Computed values

## the gas-phase reaction Ti(OMe)4 + NH3 → Ti(NH2)(OMe)3 + MeOH
transition-state theory on ωB97M-V//PBE0-D3(BJ) results
remark: not checked against measurements; the saddle lies below the separated products; the barrier from the reactants' complex may be much higher
log10 of the rate per molecule in s⁻¹ under 100 Pa of the co-reactant (200 °C): -4.1
log10 of the rate per molecule in s⁻¹ under 100 Pa of the co-reactant (300 °C): -3.0
log10 of the rate per molecule in s⁻¹ under 100 Pa of the co-reactant (400 °C): -2.1

## gas-phase reaction CoF2 + SiH4 → CoHF + SiH3F
transition-state theory on ωB97M(2)//PBE0-D3(BJ) results
remark: not checked against measurements; oxidative addition wasn't searched
log10 of the rate per molecule in s⁻¹ under 100 Pa of the co-reactant (200 °C): 1.2
log10 of the rate per molecule in s⁻¹ under 100 Pa of the co-reactant (300 °C): 1.7
log10 of the rate per molecule in s⁻¹ under 100 Pa of the co-reactant (400 °C): 2.0

## gas-phase reaction GaBr3 + HF → GaFBr2 + HBr
transition-state theory on PBE0-D3(BJ) results
remark: not checked against measurements; the saddle lies below the separated products; the barrier from the reactants' complex may be much higher
log10 of the rate per molecule in s⁻¹ under 100 Pa of the co-reactant (200 °C): 0.8
log10 of the rate per molecule in s⁻¹ under 100 Pa of the co-reactant (300 °C): 1.2
log10 of the rate per molecule in s⁻¹ under 100 Pa of the co-reactant (400 °C): 1.5

## gas-phase reaction SiMe3(OMe) + HF → SiMe3F + MeOH
transition-state theory on CCSD(T)//PBE0-D3(BJ) results
remark: not checked against measurements; the barrier from the reactants' complex may be much higher
log10 of the rate per molecule in s⁻¹ under 100 Pa of the co-reactant (200 °C): -6.3
log10 of the rate per molecule in s⁻¹ under 100 Pa of the co-reactant (300 °C): -4.8
log10 of the rate per molecule in s⁻¹ under 100 Pa of the co-reactant (400 °C): -3.8

## gas-phase reaction W(NEt2)6 + NH3 → W(NH2)(NEt2)5 + HNEt2
transition-state theory on r2SCAN-D4//PBE0-D3(BJ) results
remark: not checked against measurements; the barrier from the reactants' complex may be much higher
log10 of the rate per molecule in s⁻¹ under 100 Pa of the co-reactant (200 °C): -29.2
log10 of the rate per molecule in s⁻¹ under 100 Pa of the co-reactant (300 °C): -23.8
log10 of the rate per molecule in s⁻¹ under 100 Pa of the co-reactant (400 °C): -20.0

## gas-phase reaction HfCp(NMe2)3 + NH3 → HfCp(NH2)(NMe2)2 + HNMe2
transition-state theory on ωB97M-V//PBE0-D3(BJ) results
remark: not checked against measurements; the barrier from the reactants' complex may be much higher
log10 of the rate per molecule in s⁻¹ under 100 Pa of the co-reactant (200 °C): -2.3
log10 of the rate per molecule in s⁻¹ under 100 Pa of the co-reactant (300 °C): -1.6
log10 of the rate per molecule in s⁻¹ under 100 Pa of the co-reactant (400 °C): -1.0

## gas-phase reaction Ir(hfac)(chd) + H2 → IrH(chd) + Hhfac, chd: 1,3-cyclohexadiene, hfac: hexafluoroacetylacetonato
transition-state theory on PBE0-D3(BJ) results
remark: not checked against measurements; the saddle lies below the separated products; oxidative addition wasn't searched
log10 of the rate per molecule in s⁻¹ under 100 Pa of the co-reactant (200 °C): -7.6
log10 of the rate per molecule in s⁻¹ under 100 Pa of the co-reactant (300 °C): -4.4
log10 of the rate per molecule in s⁻¹ under 100 Pa of the co-reactant (400 °C): -2.1

## gas-phase reaction Ta(OEt)5 + NH3 → Ta(NH2)(OEt)4 + EtOH
transition-state theory on PBE0-D3(BJ) results
remark: not checked against measurements; the saddle lies below the separated products; the barrier from the reactants' complex may be much higher
log10 of the rate per molecule in s⁻¹ under 100 Pa of the co-reactant (200 °C): 0.5
log10 of the rate per molecule in s⁻¹ under 100 Pa of the co-reactant (300 °C): 0.8
log10 of the rate per molecule in s⁻¹ under 100 Pa of the co-reactant (400 °C): 1.0